According to HSE06+SOC, negative charge carriers (e⁻) in orthorhombic CsAlCl4 (space group Pnma) has a thermopower at room temperature for a doping level of 1e+18 cm⁻³ of -382 uV/K, a thermopower at room temperature for a doping level of 1e+19 cm⁻³ of -193 uV/K and a thermopower at room temperature for a doping level of 1e+20 cm⁻³ of -58 uV/K.